Computed values

formula; symmetry; theory; result
Ca2AsCl; No. 15; r2SCAN+rVV10; energy spacing of the two uppermost valence bands 0.16 eV
Ni14CoCr; No. 38; DFT (r2SCAN); "mean net atomic charge of Cr from Bader analysis 0.78 e; mean net atomic charge of Co from Bader analysis 0.06 e; mean net atomic charge of Ni from Bader analysis -0.06 e"
C8H9IO2; No. 36; r2SCAN+rVV10; average electron effective mass 3.50 m_e
AcLa3Rb4Te8; No. 166; r2SCAN+rVV10; E_f -1.7 eV atom⁻¹
Bi4In; No. 12; r2SCAN+rVV10; "In 5s electron count per atom (filled states) 1.4; In 5s-band center vs. E_F (occupied states) -4.82 eV; In 5p electron count per atom (filled states) 1.7; Bi 6s electron count per atom (filled states) 1.9; Bi 6s-band center vs. E_F (occupied states) -10.88 eV; Bi 6p electron count per atom (filled states) 3.1"
AuPtLaSi2; No. 129; DFT (r2SCAN); mean atomic volume 19 Å^3/atom
NpCrRa2O6; No. 225; r2SCAN+U; E_f -3.0 eV atom⁻¹
NbHf3C2As2; No. 156; DFT (r2SCAN); "bare conduction-electron plasma energy E_p 3.37 eV; lowest principal unscreened plasma frequency 2.73 eV; lowest plasmon excitation energy 20.50 eV; solar absorptance of an opaque sample 49 %; visible light transmission (VLT) through a 10 nm film 31 %; hyperbolic bandwidth 0.00 eV"
NaBi(CO3)2; C2/c; DFT (r2SCAN); "V_zz(Na) 0.49 ×10²¹ V/m²; Na quadrupolar asymmetry parameter η_Q 0.52; magnitude of the Na quadrupole coupling constant 1.24 MHz; position of the highest-frequency peak in the sodium NQR spectrum 0.647 MHz; V_zz(Bi) 19.8 ×10²¹ V/m²; Bi quadrupolar asymmetry parameter η_Q 0.62"
PtGeF6; No. 12; r2SCAN+rVV10; "average Bader volume of Pt 20.6 Å³; average Bader volume of Ge 5.5 Å³; average Bader volume of F 12.6 Å³"
RbLiTeI6; P312; r2SCAN shifted to the HSE06 gap + spin-orbit coupling; "refractive index for 589 nm light polarised normal to the c axis 3.38; c-axis refractive index at 589 nm 2.93"
Sr4Pt9Al13; P-6m2; DFT (r2SCAN); bulk modulus K 113 GPa
Ca6As3O2; No. 139; DFT (r2SCAN); mean atomic volume 22 Å^3/atom
La6GeP2Te3; No. 12; r2SCAN+rVV10; Te 5p PDOS at E_F (states/eV/Te atom) 0.073
MoCsP2O7; No. 14; r2SCAN+U; "electron effective mass along the b axis 3.0 m_e; electron effective mass m* along a direction tilted 3° from the reciprocal axis a* 8.7 m_e; effective electron mass at 3° to the c direction 13 m_e"
PdTi3C; No. 140; DFT (r2SCAN); "volume-normalised absorption cross-section of a small spherical particle in water over 400–700 nm 13 μm²/μm³; volume-normalised absorption cross-section of a small spherical particle in water over 700–1350 nm 5.2 μm²/μm³"
Nb2MnO6; No. 60; hybrid DFT (HSE06); magnitude of the largest Mn magnetic moment within atomic spheres 4.23 Bohr magnetons
Cs2CrCl5; P4/mmm; r2SCAN+U+rVV10; m_h (∥ ab) 1.9 m_e
Co7Mn9; No. 221; DFT (r2SCAN); "ε″ (interband, 0.5 eV) 45; ε″ (interband, 0.75 eV) 40; ε″ (interband, 1 eV) 31; ε″ (interband, 1.25 eV) 27; ε″ (interband, 1.5 eV) 24; ε″ (interband, 2 eV) 19"
C16H12F3NO4; No. 2; r2SCAN+rVV10; energy spacing of the two uppermost valence bands 0.43 eV
ZnBeSi2As4; No. 82; GW (G0W0@r2SCAN); "calculated minimum direct band gap 1.99 eV; quasiparticle weight at the valence band maximum 0.79; QP renormalization factor Z_CBM 0.80; calculated E_g (with SOC) 1.88 eV; calculated minimum direct band gap with spin-orbit coupling 1.90 eV"
C12H16NiS8; No. 1; r2SCAN+rVV10; average electron effective mass 0.98 m_e
SnInP14; No. 62; hybrid DFT (HSE06); calculated E_gap 0.0 eV
RhTlLiF6; No. 35; DFT (r2SCAN); "minimum lithium–fluorine bond distance d_min 1.86 Å; minimum rhodium–fluorine bond distance d_min 1.95 Å; minimum thallium–fluorine bond distance d_min 2.19 Å"
Zn9Au2Ba; No. 141; DFT (r2SCAN); "Ba 5p electron count per atom (filled states) 6.0; Ba 5p-band center vs. E_F (occupied states) -13.42 eV; Au 5d electron count per atom (filled states) 9.8; Au 5d-band center vs. E_F (occupied states) -5.18 eV; Zn 3d electron count per atom (filled states) 10; Zn 3d-band center vs. E_F (occupied states) -7.50 eV"
Al3PtSc6; No. 11; DFT (r2SCAN); "average Bader volume of Sc 13.2 Å³; average Bader volume of Pt 32.8 Å³; average Bader volume of Al 29.4 Å³"
AlZn2Pd3; No. 65; DFT (r2SCAN); "bare conduction-electron plasma energy E_p 7.19 eV; lowest principal unscreened plasma frequency 6.86 eV; lowest plasmon excitation energy 15.96 eV; −ε′/ε″ (633 nm) 1.9; solar absorptance of an opaque sample 25 %; visible light transmission (VLT) through a 10 nm film 55 %"
Ni3MnCa2Ge4; No. 115; DFT (r2SCAN); "shear modulus G 45.9 GPa; Young's modulus of elasticity 119 GPa; negative ratio of transverse to axial strain 0.29; density 6.00 g/cm³; B 95.4 GPa; universal anisotropy index A^U 0.28"
Mg3O(OH)4; P-3m1; r2SCAN+rVV10; average electron effective mass 0.47 m_e
SrSn2Te3; Pmc21; r2SCAN+rVV10; average electron effective mass 0.27 m_e
MoNpBi2O8; No. 12; r2SCAN+U; "mean net atomic charge of Bi from Bader analysis 2.03 e; mean net atomic charge of Np from Bader analysis 2.81 e; mean net atomic charge of Mo from Bader analysis 2.40 e; mean net atomic charge of O from Bader analysis -1.16 e"
ordered Ba0.8Ca0.2F2; No. 87; r2SCAN shifted to the HSE06 gap; "direct absorption onset at α = 1 μm⁻¹ 8.90 eV; calculated absorption edge offset above E_g 0.19 eV; direct absorption onset at α = 10 μm⁻¹ 9.49 eV; linear absorption coefficient (direct transitions, 589 nm) 0.00 per μm; ideal solar cell efficiency η (thickness L = 0.5 μm, direct absorption) 0.0 %"